Computed values

## monoclinic Nb3O9Sc (space group C2/c), elements: metals
PBE0 results
energy of the cheapest swap of two unlike atoms: 1.24 eV

## tetragonal AsSZr (space group P4/nmm), elements: metals
r2SCAN+rVV10 results
energy of the cheapest swap of two unlike atoms: 2.76 eV